{"formula": "YSc2In3Te6", "sg": "C2/m", "xc": "PET-OMAD-S (machine-learned potential)", "shear modulus (Hill average) [GPa]": 23.52, "Young's modulus (Hill average) [GPa]": 57.16, "Poisson's ratio (Hill average)": 0.215, "longitudinal speed of sound in a polycrystal [km/s]": 3.306, "transverse speed of sound in a polycrystal [km/s]": 1.991, "elastic Debye temperature [K]": 210.8}
{"formula": "WFePt2", "sg": "I4/mmm", "xc": "EAM (force field)", "shear modulus (Hill average) [GPa]": 42.68, "Young's modulus (Hill average) [GPa]": 120.7, "elastic constant C11 [GPa]": 240.2, "elastic constant C12 [GPa]": 230.0, "elastic constant C13 [GPa]": 219.9, "elastic constant C33 [GPa]": 318.7}
{"formula": "Zr2Ti2BiSb", "sg": "I4mm", "xc": "PET-MAD-S 1.6 (machine-learned potential)", "shear modulus (Hill average) [GPa]": 33.57, "Young's modulus (Hill average) [GPa]": 90.59, "elastic constant C11 [GPa]": 123.2, "elastic constant C12 [GPa]": 83.95, "elastic constant C13 [GPa]": 81.36, "elastic constant C33 [GPa]": 170.2}
{"formula": "HfZrBi", "sg": "I4mm", "xc": "MACE-MPA-0 (machine-learned potential)", "shear modulus (Hill average) [GPa]": 57.59, "Young's modulus (Hill average) [GPa]": 146.5, "elastic constant C11 [GPa]": 164.3, "elastic constant C12 [GPa]": 99.88, "elastic constant C13 [GPa]": 71.24, "elastic constant C33 [GPa]": 156.1}
{"formula": "NaAgGaBO4", "sg": "I-4", "xc": "DFT (PBEsol)", "shear modulus (Hill average) [GPa]": 47.05, "Young's modulus (Hill average) [GPa]": 125.7, "elastic constant C11 [GPa]": 208.4, "elastic constant C12 [GPa]": 92.24, "elastic constant C13 [GPa]": 108.5, "elastic constant C33 [GPa]": 135.2}
{"formula": "Zr2VCo3", "sg": "P6_3/mmc", "xc": "SevenNet-l3i5 (machine-learned potential)", "shear modulus (Hill average) [GPa]": 42.37, "Young's modulus (Hill average) [GPa]": 117.0, "elastic constant C11 [GPa]": 234.5, "elastic constant C12 [GPa]": 130.9, "elastic constant C13 [GPa]": 115.0, "elastic constant C33 [GPa]": 290.4}
{"formula": "TiNbO4", "sg": "Pmma", "xc": "DFT (PBEsol)", "remark": "doubtful", "shear modulus (Hill average) [GPa]": 23.33, "Young's modulus (Hill average) [GPa]": 65.75, "Poisson's ratio (Hill average)": 0.409, "longitudinal speed of sound in a polycrystal [km/s]": 6.941, "transverse speed of sound in a polycrystal [km/s]": 2.718, "elastic Debye temperature [K]": 350.3}
{"formula": "CaRh2Al2", "sg": "P4/nmm", "xc": "PET-MAD-S 1.6 (machine-learned potential)", "shear modulus (Hill average) [GPa]": 34.93, "Young's modulus (Hill average) [GPa]": 93.92, "elastic constant C11 [GPa]": 153.7, "elastic constant C12 [GPa]": 65.21, "elastic constant C13 [GPa]": 80.78, "elastic constant C33 [GPa]": 143.7}
{"formula": "LaLu3Te2SeS", "sg": "Pm", "xc": "PET-OMAD-S (machine-learned potential)", "shear modulus (Hill average) [GPa]": 28.25, "Young's modulus (Hill average) [GPa]": 73.93, "highest zone-centre vibration of the computed cell [cm⁻¹]": 298.3, "energy of mixing from La4Te2SeS and Lu4Te2SeS in the P2/m structure [meV/atom]": -0.943, "Poisson's ratio (Hill average)": 0.308, "longitudinal speed of sound in a polycrystal [km/s]": 3.449}
{"formula": "Ni5Ag3", "sg": "Cmmm", "xc": "DFT (PBEsol)", "shear modulus (Hill average) [GPa]": 63.08, "Young's modulus (Hill average) [GPa]": 168.9, "Poisson's ratio (Hill average)": 0.339, "longitudinal speed of sound in a polycrystal [km/s]": 5.065, "transverse speed of sound in a polycrystal [km/s]": 2.502, "elastic Debye temperature [K]": 358.3}
{"formula": "Cs2CuMnI6", "sg": "I4/mmm", "xc": "DFT (PBEsol)", "shear modulus (Hill average) [GPa]": 7.91, "Young's modulus (Hill average) [GPa]": 19.79, "elastic constant C11 [GPa]": 22.64, "elastic constant C12 [GPa]": 8.26, "elastic constant C13 [GPa]": 6.62, "elastic constant C33 [GPa]": 31.67}
{"formula": "Mg2ZnCoF8", "sg": "P-1", "xc": "MACE-MPA-0 (machine-learned potential)", "shear modulus (Hill average) [GPa]": 44.79, "Young's modulus (Hill average) [GPa]": 116.0, "highest zone-centre vibration of the computed cell [cm⁻¹]": 482.2, "energy of mixing from Mg3CoF8 and Zn3CoF8 in the C2/m structure [meV/atom]": -1.246, "Poisson's ratio (Hill average)": 0.295, "longitudinal speed of sound in a polycrystal [km/s]": 6.375}
{"formula": "Au2CuSn3", "sg": "Cmcm", "xc": "PET-MAD-S 1.6 (machine-learned potential)", "shear modulus (Hill average) [GPa]": 23.14, "Young's modulus (Hill average) [GPa]": 63.44, "Poisson's ratio (Hill average)": 0.371}
{"formula": "La2Au3GaAl4", "sg": "P-4m2", "xc": "PET-MAD-S 1.6 (machine-learned potential)", "shear modulus (Hill average) [GPa]": 39.02, "Young's modulus (Hill average) [GPa]": 102.8, "elastic constant C11 [GPa]": 146.2, "elastic constant C12 [GPa]": 47.97, "elastic constant C13 [GPa]": 77.71, "elastic constant C33 [GPa]": 152.6}
{"formula": "Ta2WCo9", "sg": "P-3m1", "xc": "EAM (force field)", "shear modulus (Hill average) [GPa]": 61.50, "Young's modulus (Hill average) [GPa]": 168.5, "elastic constant C11 [GPa]": 342.7, "elastic constant C12 [GPa]": 168.8, "elastic constant C13 [GPa]": 136.0, "elastic constant C33 [GPa]": 370.4}
{"formula": "Au3Zn", "sg": "R-3m", "xc": "PET-MAD-S 1.6 (machine-learned potential)", "shear modulus (Hill average) [GPa]": 20.25, "Young's modulus (Hill average) [GPa]": 57.25, "elastic constant C11 [GPa]": 128.0, "elastic constant C12 [GPa]": 101.0, "elastic constant C13 [GPa]": 91.99, "elastic constant C33 [GPa]": 176.2}
{"formula": "SnSiGeSe6", "sg": "C2", "xc": "PET-MAD-S 1.6+D3(BJ) (machine-learned potential)", "shear modulus (Hill average) [GPa]": 14.95, "Young's modulus (Hill average) [GPa]": 37.25, "highest zone-centre vibration of the computed cell [cm⁻¹]": 452.4, "energy of mixing from SnGe2Se6 and SnSi2Se6 in the C2/c structure [meV/atom]": -1.124, "Poisson's ratio (Hill average)": 0.245, "longitudinal speed of sound in a polycrystal [km/s]": 3.080}
{"formula": "rock salt UN", "xc": "r2SCAN meta-GGA", "remark": "doubtful", "shear modulus (Hill average) [GPa]": 66.47, "Young's modulus (Hill average) [GPa]": 179.3, "elastic constant C11 [GPa]": 360.3, "elastic constant C12 [GPa]": 116.7, "elastic constant C44 [GPa]": 43.25, "Poisson's ratio (Hill average)": 0.349, "measured": "shear modulus 101 GPa (NaCl type), Young's modulus 261.84 GPa (293 K), Poisson's ratio 0.25"}
{"formula": "scheelite-type ZrSiO4", "xc": "r2SCAN meta-GGA", "shear modulus (Hill average) [GPa]": 116.4, "Young's modulus (Hill average) [GPa]": 301.9, "elastic constant C11 [GPa]": 450.3, "elastic constant C12 [GPa]": 196.6, "elastic constant C13 [GPa]": 156.4, "elastic constant C33 [GPa]": 339.9, "measured": "ZrSiO4 (zircon, I41/amd): shear modulus 108.92 GPa (single crystal, 298 K, Hill average from single-crystal elastic constants, ultrasonic pulse), Young's modulus 195 GPa (298 K)"}
{"formula": "U3PdPt2In3", "sg": "P-6", "xc": "MACE-MPA-0 (machine-learned potential)", "shear modulus (Hill average) [GPa]": 31.67, "Young's modulus (Hill average) [GPa]": 86.30, "highest zone-centre vibration of the computed cell [cm⁻¹]": 170.5, "energy of mixing from UPdIn and UPtIn in the P-62m structure [meV/atom]": 11.41, "Poisson's ratio (Hill average)": 0.362, "longitudinal speed of sound in a polycrystal [km/s]": 3.347}
{"formula": "Fr2Se", "sg": "Fm-3m", "xc": "PET-MAD-S 1.6 (machine-learned potential)", "shear modulus (Hill average) [GPa]": 4.79, "Young's modulus (Hill average) [GPa]": 12.47, "elastic constant C11 [GPa]": 24.81, "elastic constant C12 [GPa]": 3.43, "elastic constant C44 [GPa]": 2.60, "Poisson's ratio (Hill average)": 0.303}
{"formula": "Na2TaVSe4", "sg": "P-6m2", "xc": "DFT (PBEsol)", "shear modulus (Hill average) [GPa]": 43.69, "Young's modulus (Hill average) [GPa]": 107.9, "elastic constant C11 [GPa]": 140.3, "elastic constant C12 [GPa]": 38.92, "elastic constant C13 [GPa]": 34.51}
{"formula": "Ti4Cu2Al3Pt", "sg": "Amm2", "xc": "PET-OMat-S (machine-learned potential)", "shear modulus (Hill average) [GPa]": 50.98, "Young's modulus (Hill average) [GPa]": 135.0, "highest zone-centre vibration of the computed cell [cm⁻¹]": 334.0, "energy of mixing from Ti2CuAl2 and Ti2CuPt2 in the I4mm structure [meV/atom]": -36.13, "Poisson's ratio (Hill average)": 0.324, "longitudinal speed of sound in a polycrystal [km/s]": 5.467}
{"formula": "BaZnSe2", "sg": "Pnma", "xc": "DFT (PBEsol)", "shear modulus (Hill average) [GPa]": 17.65, "Young's modulus (Hill average) [GPa]": 46.14, "Poisson's ratio (Hill average)": 0.307, "longitudinal speed of sound in a polycrystal [km/s]": 3.467, "transverse speed of sound in a polycrystal [km/s]": 1.830}